Simulation summary

At the rev-vdW-DF2//r2SCAN+rVV10 level, the reaction C3H8ClSi* → CH2* + C2H6ClSi* at a full inhibitor layer of chlorotrimethylsilane (bound by SiMe3Cl → SiC3H8Cl* + ½ H2; 2.5 per nm²) on clean (0001) facet of Ru (1.57 nm² cell) (remark: r2SCAN+rVV10 missed its lab check on layers' densities and losses; some of the layer's molecules broke further as it was packed) shows an activation energy (E_act) of 0.01 eV.
At the transition-state theory on r2SCAN+rVV10 level, the reaction HfCl4 → HfCl3* + Cl* at a full inhibitor layer of phenylphosphonic acid (bound by PhPO3H2 → PC6H6O3* + ½ H2; 4.7 per nm²), less one molecule per cell, on clean (111) facet of Cu (1.48 nm² cell, gas at 10 Pa) (remark: not checked against measurements; from a constrained structure, not a true saddle; the inhibitors move aside, over an unknown barrier; the rate leaves out the wait in a deeper state, so may be far too fast; the top may be a constrained point on the way into the layer; with estimated vibrations) shows a log10(r_net / s⁻¹) per site at 150 °C, competing reactions neglected of 1.6, a log10(r_net / s⁻¹) per site at 250 °C, competing reactions neglected of 1.2 and a log10(r_net / s⁻¹) per site at 350 °C, competing reactions neglected of 0.9.
At the HSE06-D3(BJ)//r2SCAN+rVV10 level, HfCl4 adsorbed on a full inhibitor layer of butanethiol (bound by BuSH + OH* → C4H9S* + H2O; 5.5 per nm²) on hydroxylated wz-ZnO(0001) slab with a bridging OH surface density of 5.6 nm⁻² (1.44 nm² cell) (remark: not checked against measurements; the polar slab has an unscreened field) shows an E_ads of the molecule (negative = bound) of -0.40 eV.
According to optB88-vdW//r2SCAN+rVV10, the reaction [C4H3S]* + Mo(CO)6 → [C4H3S]Mo(CO)5* + CO at a full inhibitor layer of thiophene (bound by thiophene → C4H3S* + ½ H2; 3.9 per nm²), less one molecule per cell, on bare TiN(100) surface (1.78 nm² cell) (remark: not checked against measurements; from a constrained structure, not a true saddle) has a ΔETS (vs. separated reactants) of 0.72 eV and an activation energy from the adsorbed state of 1.85 eV.